First-principles data

A (100) slab of tetragonal Mn2YSi2 in I4/mmm (5.8 Å slab) was studied in PBEsol, where its density of states within about 0.2 eV of the Fermi level equals 0.808 states/eV per atom, its spin polarisation near the Fermi level equals -33.06 % and its largest spin moment on one atom equals 2.566 μB.
Within PBEsol, a Hf substitutional on La (site 3 of 3) in monoclinic La5BaSb6 in C2/m (on 1 of 15 sublattice sites) is found to have a substitution energy of 1.4 eV.